Simulation summary

| Compound | Symmetry | Case | Method | Result |
|---|---|---|---|---|
| Ga4CO4 | Cmc21 | - | LDA | effective mass of electrons 0.27 m_0 |
| triclinic Cs2Se2O5 | P1, No. 1 | - | PBEsol | volume 25.7 Å³/atom |
| KYS2 | P63/mmc | on the lattice of RbYS2 | PBEsol | calculated direct gap E_g,dir 2.909 eV |
| monoclinic ZnSn2C3N6 | C2/m, No. 12 | under 16 GPa | rev-vdW-DF2 | lowest ω_opt(Γ) (< 0 if imaginary) -142.5 cm-1 |
| monoclinic indium gallium antimonide (In3Ga2Sb5) | Cm, No. 8 | - | r2SCAN | average bond length from Ga to its 4 closest atoms 2.680 Å |
| orthorhombic platinum nickel germanide (PtNiGe2) | Pmc2_1, No. 26 | - | PBEsol | density of states N(E) averaged over approximately E_F ± 0.2 eV 0.295 states/eV per atom |
| monoclinic Sn3Si4C3 | Cm, No. 8 | - | LDA | volume 15.8 Å³/atom |
| monoclinic antimony pentaselenide | C2/c, No. 15 | - | MACE-MPA-0 (machine-learned potential) | formation energy -0.04 eV per atom |